Computed values

(100)-oriented arsenopyrite-type FeAsTe surface, 11.2 Å film by HSE06 -> theoretical smallest direct gap 1.493 eV
Al3RhTa2 (P63/mmc), tantalum-site niobium, 1 in 12 by HSE06 -> substitution energy -0.14 eV
tetragonal InAgSe2, indium-site sodium, 1 in 8 by PBEsol -> substitution energy 0.93 eV
B20 NiSi (P213) by PBEsol+DMFT -> largest lasting moment of a d shell in the paramagnet 0.030 μB, largest instantaneous moment of a d shell 0.963 μB
Ni2InTiO6 (R3) by PET-OMat-S (machine-learned potential) -> bulk modulus 157 GPa
(11-20)-oriented TlAcSe2 surface (R-3m), 11.3 Å film by HSE06 -> mean distance to the nearest neighbour 3.075 Å, distance between the film's outermost nuclei 8.932 Å, shortest distance between two atoms 2.985 Å
SiGe (Pnnm) by rMS-RPBEl -> theoretical band gap 0.82 eV [measured: Si0.5Ge0.5 (alloy, amorphous): optical gap = 1.45 eV (film, hydrogenated a-Si,Ge:H, about 50 at.% Ge, glow discharge, Tauc plot)]
MgCdZnSe3 (P3m1) by LDA -> theoretical band gap 0.82 eV
ordered Mg0.5Hg0.5S (R-3m), neutral vacant magnesium site, 28-atom cell, from the pure elements by HSE06 (remark: doubtful: it includes the strain energy of another functional's geometry) -> formation energy 6.96 eV
La2PdAgGe2 (P-6m2) by r2SCAN -> density of states within about 0.4 eV of the Fermi level 0.609 states/eV per atom
AuVNb2 (P4/mmm), niobium-site tantalum, 6.25% Ta by r2SCAN -> density of states within about 0.4 eV of the Fermi level 0.907 states/eV per atom
Al2Ga2Pt3IrZr4 (Imm2) by PET-OMAD-S (machine-learned potential) -> elastic Debye temperature 255.7 K